Simulation summary

Task: estimate the r2SCAN+rVV10 result for SrIn2Se4 [Cccm] (temperature: 300 K).
Answer: 50% quantile of the κ_L-weighted phonon frequency distribution for a 100 nm grain size 41 cm-1 and 90% quantile of the κ_L-weighted phonon frequency distribution for a 100 nm grain size 102 cm-1